Computed values

Formula & Symmetry & Method & Energy of mixing from WMoRuPt and TaMoRuPt in the Pmmm structure [meV/atom] \\
\hline
TaWMo$_{2}$Ru$_{2}$Pt$_{2}$ & Cmmm & SevenNet-0 (machine-learned potential) & 3.914 \\